Computed values

Task: estimate the GFN1-xTB (tight binding) result for an atomically thin sheet of B$_{6}$PN$_{5}$ (remark: doubtful: the cell and its end members may not have kept one structure).
Answer: alloy formation energy referenced to the corresponding BN and BP sheets 226.6 meV per atom

Q: What does PBE give for an atomically thin sheet of B$_{3}$P$_{2}$N (remark: doubtful: the cell and its end members may not have kept one structure)?
A: The alloy formation energy referenced to the corresponding BN and BP sheets is 156.7 meV per atom.